First-principles data

Within r2SCAN+rVV10, an oxygen-on-fluorine substitution (O_F) (next to 1 Hf and 1 Li) in lithium calcium hafnium fluoride (Li2CaHfF8) (space group I-4) (1/32 substitution) (remark: doubtful: it includes the strain energy of another functional's geometry) is found to have a substitution energy E_sub of 3.9 eV.
Within DFT-LDA, an antimony-on-selenium substitution (Sb_Se) in PbSe2 (lead diselenide) (space group I4/mcm) (1/16 substitution) (remark: doubtful: it includes the strain energy of another functional's geometry) is found to have a substitution energy E_sub of 0.9 eV.
Within HSE06 hybrid DFT, an antimony-on-tellurium substitution (Sb_Te) (site 1 of 6) in magnesium cadmium mercury telluride (MgCd3Hg2Te6) (space group P1) (1/12 substitution) (remark: doubtful: it includes the strain energy of another functional's geometry) is found to have a substitution energy E_sub of 2.1 eV.
A silver-on-strontium substitution (Ag_Sr) in orthorhombic SrCuO2 (1/8 substitution) was studied in HSE06 hybrid DFT, where its substitution energy E_sub equals 5.6 eV.
Within WC, a phosphorus-on-sulfur substitution (P_S) in CuAlSSe (space group Cc) (1/10 substitution) (remark: doubtful: it includes the strain energy of another functional's geometry) is found to have a substitution energy E_sub of 1.8 eV.
A titanium-on-vanadium substitution (Ti_V) (site 2 of 4) in Nb3V8Al intermetallic (space group P3m1) (1/24 substitution) was studied in DFT (PBEsol), where its substitution energy E_sub equals 0.3 eV.
Sr substituting for Ca in Ba3Ca (space group C2/m) (1 in 8) was studied in HSE06 hybrid DFT, where its substitution energy E_sub equals -0.1 eV.
Within BEEF-vdW, a zirconium-on-lanthanum substitution (Zr_La) in MgLaSn intermetallic (space group P-62m) (1/9 substitution) (remark: doubtful: it includes the strain energy of another functional's geometry) is found to have a substitution energy E_sub of 1.4 eV.
Within WC, a tin-on-aluminum substitution (Sn_Al) in tantalum aluminum carbide (Ta3Al2C) (space group P4132) (1/8 substitution) (remark: doubtful: it includes the strain energy of another functional's geometry) is found to have a substitution energy E_sub of 1.2 eV.
Within r2SCAN+SOC, In substituting for Mg in Mg2TaPd9 (space group P4/mmm) (1 in 8) (remark: doubtful: it includes the strain energy of another functional's geometry) is found to have a substitution energy E_sub of -0.2 eV.
Ga substituting for Be in Be2Cl3I (space group Cm) (1 in 12) was studied in PET-OMat-S+D3(BJ) (machine-learned potential), where its substitution energy E_sub equals 2.0 eV.
Within DFT (PBEsol), a scandium-on-titanium substitution (Sc_Ti) (next to 2 Au, 6 Ga and 4 Ti) in Ti6AuGa5 intermetallic (space group Immm) (1/18 substitution) is found to have a substitution energy E_sub of 0.0 eV.
A silicon-on-gallium substitution (Si_Ga) in La5Ga2 intermetallic (space group C2/c) (1/8 substitution) was studied in HSE06 hybrid DFT, where its substitution energy E_sub equals -0.2 eV.
An antimony-on-tin substitution (Sb_Sn) in Sc3BSn (space group R-3m) (1/7 substitution) was studied in MACE-MPA-0 (machine-learned potential), where its substitution energy E_sub equals -0.3 eV.
Sb substituting for Te (3-fold site) in BaYAgTe3 (space group Cmcm) (1 in 18) was studied in HSE06 hybrid DFT (remark: doubtful), where its substitution energy E_sub equals 2.3 eV.
Within PET-MAD-S 1.6 (machine-learned potential), a cadmium-on-vanadium substitution (Cd_V) (7-fold site) in vanadium selenide (V5Se4) (space group I4/m) (1/15 substitution) is found to have a substitution energy E_sub of 2.0 eV.